Simulation summary

amorphous InGaZnO4 of low density (5.53 g/cm³), Zn atom (bonded to 4 O; 3.84 Å from the defect) at an O vacancy (charge 0; the missing O was bonded to 2 Ga and 3 Zn; nearest metals Zn at 1.7 Å, Ga at 1.7 Å, Ga at 2.3 Å, Zn at 2.4 Å and Zn at 2.5 Å) by HSE06 on r²SCAN geometries (remark: such values missed their lab check; a learned potential made the glass; the sign means little, as η is near 1) => ⁶⁷Zn NMR quadrupolar coupling parameter C_Q 16.9 MHz
amorphous SiO2 with 4.1 OH per nm², reaction O-H* + MoCp2H2 → O-MoH2(C5H5)* + CpH (MoCp2H2 = bis(cyclopentadienyl)dihydridomolybdenum), 1.45 nm² cell, gas at 10 Pa by transition-state theory on ωB97M-V//r²SCAN+rVV10 (remark: r2SCAN+rVV10 missed its lab check on sticking probabilities; one patch of a glass that a learned potential made; the adsorbed and transition states count from slightly different forms of the surface; the reference surface relaxed to a lower form; the slab has a lower form; with estimated vibrations) => lg(k/s⁻¹) for the reaction starting from the adsorbed state, 250 °C -0.9